DFT results

Compound	Symmetry	Theory	Mean electron mass [m_e]
Ag2 Cd1 S3 Se1 Sn1	Cm, No. 8	r2SCAN+rVV10	0.12
C12H20CoN2O12	P-1	r2SCAN+U+rVV10	4.20
Br1 Cl4 Ga1 Mn1	C2/m, No. 12	r2SCAN+U+rVV10	0.61
B6 P1	R-3m, No. 166	r²SCAN	0.37
Au1 I4 K1	P21/c, No. 14	r2SCAN+rVV10	0.41
C10H10O4	P-1, No. 2	r2SCAN+rVV10	10.00
Ag1 Cu1 F5 Na1	C2/c, No. 15	r²SCAN	2.50
Na3AgSn2O6	C2/m	r²SCAN	0.32
La10Bi8O27	P1	r²SCAN	1.20
Ir1 La2 O7 Rb2	R-3c, No. 167	r²SCAN	10.00
F6 K1 Mg1 Rh1	Imma, No. 74	r²SCAN	3.30
Co1 Cu2 O2 S2 Sr2	I4/mmm, No. 139	r²SCAN	1.30
Cs2KTlBr6	Fm-3m	r2SCAN+rVV10	0.46
As1 H2 K1 Zn2	P21/m, No. 11	r²SCAN	0.49
Cs4 Mo5 O22 P2	C2221, No. 20	r²SCAN	13.00
Ac1 O5 Ta1 Zn1	C2/c, No. 15	r²SCAN	1.10
Cu2 Se2 Si1 Te2 Zn1	Fmm2, No. 42	r²SCAN	0.25
F1 Gd1 O3 Se1	P-1, No. 2	r²SCAN	10.00
Mg2CdBr6·12H2O	R-3, No. 148	r2SCAN+rVV10	0.54
LiTiCoSi	F-43m	r²SCAN	4.10
Ag1 As3 O8	C2/m, No. 12	r²SCAN	0.45
La3YTi4O14	R-3m	r²SCAN	1.30
As2 Ba2 Ge1	P21/c, No. 14	r2SCAN+rVV10	0.60
Tl2Np3SnS8	R3m	r2SCAN+rVV10	25.00
C12H10N2O	Pc	r2SCAN+rVV10	3.30
CsOsWO6	Imma	r²SCAN	0.79
Cs3 O3 Tl1	C2/m, No. 12	r2SCAN+rVV10	0.53
CuCoAlO4	P4122	r2SCAN+U	2.70
RbLiRuCl6	P312	r2SCAN+rVV10	13.00
Al1 Cu1 S1 Te1	I212121, No. 24	r²SCAN	0.27
Cl3 N3 Ti1	P-1, No. 2	r2SCAN+rVV10	11.00
Au2 P4 Sr1	Fddd, No. 70	r²SCAN	0.38